Calculated properties

initially clean Ge(100)-p(2×2) with buckled dimers after adsorption of 6.3 O atoms per nm², lateral cell area of 1.28 nm² | r²SCAN+rVV10 (remark: a rebuilt layer, which a real surface needn't reach; from a provisional projection) | initial mean ICOHP of intact Ge–Ge backbonds, surface Ge later bonded to 1 added O: -4.72 eV | ICOHP_avg,after of retained Ge–Ge back bonds for surface Ge coordinated by 1 added O: -4.75 eV